First-principles data

Ta3VW4 (Cmmm) / optB88-vdW (remark: doubtful: it includes the strain energy of another functional's geometry) / formation enthalpy -0.1 eV per atom
Ti6AuTe2 (P-62m) / PET-OMAD-S (machine-learned potential) / single-crystal elastic constant C44 51.14 GPa / Voigt-Reuss-Hill Poisson ratio ν_VRH 0.333 / polycrystalline P-wave velocity 4.983 km s⁻¹ / S-wave velocity of the polycrystalline material 2.492 km s⁻¹ / Debye temperature ΘD from the average sound velocity 318.2 K
In2CoNiSb2 (R3m), +1% biaxial strain in the (10-10) plane / r²SCAN (remark: without LO-TO splitting) / highest optical phonon frequency at Γ 191 cm^-1
TiCrRu2Ir4 (P4/mmm) / GGA-PBEsol / S-wave velocity of the polycrystalline material 3.416 km s⁻¹ / Debye temperature ΘD from the average sound velocity 473.4 K
NaHg2AlS4 (I-42m) / HSE / calculated lowest direct bandgap 2.061 eV
YZrSb (P4/nmm) / GGA-PBEsol / lowest optical phonon frequency at Γ (imaginary shown as negative) 88.45 cm^-1 / ρab (phonon-limited, 300 K) 31.41 μΩ-cm / c-axis electron-phonon resistivity at 300 K 103.6 μΩ-cm / electron-phonon coupling parameter 0.393 / electron MFP at 300 K 3.967 nm
BaPd2 (P6/mmm) / r²SCAN / bulk modulus K 60 GPa
La2CoGaSb (P4/mmm) / GGA-PBEsol / volume per atom 25 Å³ per atom